VMo4 in C2/m, (010) surface, 6.6 Å film
functional: HSEsol+SOC
work function Φ: 4.86 eV